1. Sb₄Se₃Te₃ (space group Pm, No. 6), neutral Se-on-Sb antisite defect (next to 4 Se and 2 Te), 40-atom cell, from the pure elements: SevenNet-l3i5 (machine-learned potential) (remark: doubtful: it includes the strain energy of another functional's geometry) E_form 0.75 eV
2. Al₆PAs₅ (space group Pm, No. 6): GGA-PBE theoretical largest energy gap near the Fermi level 1.347 eV, theoretical gap between the highest occupied and lowest unoccupied levels 1.347 eV
3. SnMg₂SiO₆ (space group R3, No. 146), neutral Mg-on-Sn antisite defect, 40-atom cell, from the pure elements: GGA-PBEsol E_form 1.93 eV
4. HfGeO4 (space group I41/a), neutral O vacancy, 24-atom cell, from the pure elements: GGA-PBE E_form 3.83 eV
5. MnS2 (space group Pa-3): GGA-PBE (remark: doubtful) average DOS within approximately ±0.4 eV of the Fermi level 0.524 states/eV per atom
6. Ni₂LaP₂ (space group I4/mmm, No. 139), (100) slab, 6.0 Å film: PET-OMat-S (machine-learned potential) E_surf 1.20 J/m^2
7. zinc-blende SiGe (space group F-43m), (110) surface, 7.9 Å film, hydrogen-capped: LDA ionization energy 4.71 eV
8. Fe₆ZrSi₅Ge (space group P6̄m2, No. 187): TPSS (remark: not the ground state) net magnetization 0.61 μ_B/atom
9. ZnCdSe₂ (space group P3m1, No. 156), (112̄0) slab, 6.1 Å film: HSE06@PBE ionization energy 6.43 eV
10. NbTaC (space group P3m1, No. 156), neutral Ta self-interstitial, 27-atom cell: GGA-PBEsol largest host-atom relaxation distance 2.271 Å
11. Co4HfZrSi4 (space group C2/m), (010) surface, 5.6 Å film: GGA-PBE E_vac − E_F 4.52 eV
12. ZrNi5 (space group F-43m), neutral Zr-on-Ni antisite (16-fold site), 24-atom cell: LDA average nearest-neighbor outward relaxation at the defect site 0.036 Å, largest host-atom relaxation distance 0.151 Å
13. HfGeN₂O (space group Cc, No. 9), (010) slab, 6.2 Å film: TPSS (remark: doubtful: it includes the strain energy of another functional's geometry) E_surf 1.37 J/m^2
14. Ge₅Si (space group Imm2, No. 44), (010) slab, 18.0 Å film, hydrogen-capped: HSE06@PBE ionization energy 4.63 eV
15. HfSiC2 (space group R3m), (11-20) surface, 6.6 Å film: GGA-PBE (remark: doubtful: it includes the strain energy of another functional's geometry) E_surf 1.54 J/m^2
16. ε-indium monoselenide, neutral Se-site vacancy (site 2 of 2), 32-atom cell: vdW-DF-C09 theoretical gap between the highest occupied and lowest unoccupied levels 0.301 eV
17. fcc palladium, substitutional Cd dopant, 1 in 27: GGA-PBEsol substitutional energy -1.06 eV
18. AlGaO₃ (space group R3m, No. 160), (112̄0) slab, 7.7 Å film: GGA-PBEsol CBM depth below vacuum 4.65 eV
19. LiBi₄Sb₄InTe₁₄ (space group P2/m, No. 10): PBE+D3(BJ) mean separation ⟨d⟩ between bismuth and its 6 closest neighbors 3.136 Å, mean separation ⟨d⟩ between antimony and its 6 closest neighbors 3.098 Å
20. Sn₂HfGeO₈ (space group Immm, No. 71): GGA-PBEsol unit cell dimension a 6.276 Å, lattice parameter b 6.634 Å, unit-cell edge length c 6.682 Å
21. Nb₂TaCN₂ (space group P3m1, No. 156), Mo atom occupying a Nb lattice site (next to 6 N), 1 in 8: r²SCAN average DOS within approximately ±0.4 eV of the Fermi level 0.295 states/eV per atom
22. half-Heusler PtMgSb, (110) slab, 6.7 Å film: GGA-PBEsol average DOS within approximately ±0.2 eV of the Fermi level 0.561 states/eV per atom
23. titanium monosilicide (TiSi) (space group Cmmm, No. 65), (010) slab, 12.4 Å film: GGA-PBEsol average DOS within approximately ±0.2 eV of the Fermi level 0.674 states/eV per atom
24. Li₃Cl₂Br (space group I4/mmm, No. 139): GGA-PBEsol second-order elastic constant C44 22.39 GPa, ν_H 0.231, polycrystalline P-wave velocity 4.825 km/s, isotropic aggregate V_S 2.855 km/s, Debye temperature Θ_D from the average sound velocity 361.9 K